Cu at the Zn position (Cu_Zn) in CdZn3Se4 (space group P-43m, no. 215) was studied in the study of a defect (r²SCAN, against HSE06's band edges), where its ΔE_f of the defect at midgap under optimal growth conditions for its formation equals 0.29 eV.

Mg on Ga's site in wurtzite GaN (space group P63mc) was studied in the study of a defect (r²SCAN, against HSE06's band edges), where its ΔE_f of the defect at midgap under optimal growth conditions for its formation equals 0.85 eV.

Within the study of a defect (r²SCAN, against HSE06's band edges), interstitial N in zinc-blende InP (space group F-43m) is found to have a ΔE_f of the defect at midgap under optimal growth conditions for its formation of 3.47 eV.